compound; space group; theory; theoretical density [g/cm³]; decomposition energy ΔEd (compound minus competing phases) [meV/atom]; E_coh per atom [eV per atom]
CsTaB2O6; Cc; r2SCAN+rVV10; 5.04; -19; 6.71